Q: What does PBEsol give for BaSrTi2O6 [P4mm] (+3% biaxial strain in the (001) plane, other dimensions held)?
A: The strain energy per atom is 26.54 meV/atom and the direction-averaged in-plane stress σ_ip (positive for tension) is 10.82 GPa.

Task: estimate the PBE result for tetragonal ZrSiTe [P4/nmm, No. 129].
Answer: single-crystal elastic constant C33 19.51 GPa, single-crystal elastic constant C44 22.05 GPa, Poisson's ratio (Voigt–Reuss–Hill average) 0.154, polycrystalline longitudinal sound velocity 3.706 km s⁻¹, transverse sound velocity v_t of the polycrystalline aggregate 2.370 km s⁻¹ and θ_D from elastic constants 273.0 K